Computed values

[r2SCAN] monoclinic ordered CdS0.8Se0.2 in Cm: formation energy per atom = -0.81 eV atom⁻¹
[r2SCAN] LaCo5Al2 in I4/mmm: net magnetic moment μ = 0.57 μB per atom